Simulation summary

## antifluorite silver telluride
DFT (r2SCAN) results
magnetic moment: 0.00 μB per atom

## Sc-Pd-Al compound Sc2Pd5Al [No. 55]
DFT (r2SCAN) results
magnetic moment: 0.00 μB per atom

## Ti3TaIn2C2 (titanium tantalum indium carbide) [No. 156]
DFT (r2SCAN) results
magnetic moment: 0.00 μB per atom

## Sc-Pd-Sn compound ScPd2Sn2 [No. 59]
DFT (r2SCAN) results
magnetic moment: 0.00 μB per atom

## Tl4TeSe3 [No. 15]
r2SCAN+rVV10 results
magnetic moment: 0.00 μB per atom

## Ti2CN [No. 166]
DFT (r2SCAN) results
magnetic moment: 0.00 μB per atom

## Tm-Ir-In compound Tm11Ir4In9 [No. 65]
DFT (r2SCAN) results
remark: 4f moments left out
magnetic moment: 0.00 μB per atom

## rubidium tin trichloride [No. 161]
r2SCAN+rVV10 results
magnetic moment: 0.00 μB per atom

## SrZn2N2 (strontium zinc nitride) [No. 164]
r2SCANh results
magnetic moment: 0.00 μB per atom

## Sc3TaN4 (scandium tantalum nitride) [No. 194]
DFT (r2SCAN) results
magnetic moment: 0.00 μB per atom

## TlTeSe2 [No. 2]
r2SCAN+rVV10 results
magnetic moment: 0.00 μB per atom

## Ca6Co3FeO12 (calcium cobalt iron oxide) [No. 5]
r2SCAN+U results
magnetic moment: 0.00 μB per atom

## NbFe6Ge6 (niobium iron germanide) [No. 191]
DFT (r2SCAN) results
magnetic moment: 0.00 μB per atom

## Ba-Pb compound Ba2Pb [No. 62]
DFT (r2SCAN) results
magnetic moment: 0.00 μB per atom

## Ba3Sb2O6 [P-1]
DFT (r2SCAN) results
magnetic moment: 0.00 μB per atom

## NaZn2GaSe4 (sodium zinc gallium selenide) [No. 121]
r2SCAN+rVV10 results
magnetic moment: 0.00 μB per atom

## Ca(VO)2(PO4)2 [Fdd2]
r2SCAN+U results
remark: the magnetic order is undecided
magnetic moment: 0.13 μB per atom

## In4Sb3P [No. 25]
hybrid DFT (HSE06) results
magnetic moment: 0.00 μB per atom

## ZnInAlS4 (zinc indium aluminum sulfide) [No. 82]
DFT (r2SCAN) results
magnetic moment: 0.00 μB per atom

## α-sodium manganese dioxide [No. 12]
r2SCAN+U+rVV10 results
magnetic moment: 0.00 μB per atom

## Li-Pr-Sn compound LiPr4Sn8 [No. 25]
DFT (r2SCAN) results
remark: 4f moments left out
magnetic moment: 0.00 μB per atom

## barium pentafluoroaluminate [No. 19]
DFT (r2SCAN) results
magnetic moment: 0.00 μB per atom

## BiInO3 [Pnma]
r2SCAN+rVV10 results
magnetic moment: 0.00 μB per atom

## thiospinel CuTi2S4 [No. 227]
DFT (r2SCAN) results
magnetic moment: 0.11 μB per atom